Computed values

Calculations on a surface Ru atom (bonded to 2 H and 9 Ru, and to C of the adsorbate; 0.1 Å above the adsorbate-free surface's top heavy atom) beside intact adsorbed 3-hexyne on Ru(0001) surface with a monolayer of hydrogen adsorbed at fcc hollow sites (coverage = 0.99/nm2) with r2SCAN on r2SCAN+rVV10 geometries (remark: at best metastable, as a reacted form is lower; a bond of the surface opens) yield a Bader charge of Ru (ground state) of 0.24 e and a Bader charge of Ru (with the core hole, counting its charge) of -0.10 e.